Within r2SCAN meta-GGA, NbHf<sub>2</sub>AlO<sub>8</sub> (I-4m2) is found to have a strong-absorption onset (α = 10 μm⁻¹) of 4.468 eV, a reflectance at 589 nm of 13.37 %, a RI at 589 nm of 2.153, an imaginary refractive index (589 nm) of 0.000, a RI at 193 nm of 2.697 and an imaginary refractive index (193 nm) of 0.761.
Within SevenNet-l3i5+D3(BJ) (machine-learned potential), GaCdSbS (R3m) (biaxially strained by +1.5% in the (11-20) plane) is found to have an E<sub>strain</sub> of 2.637 meV/atom and an average in-plane stress (tensile positive) of 1.054 GPa.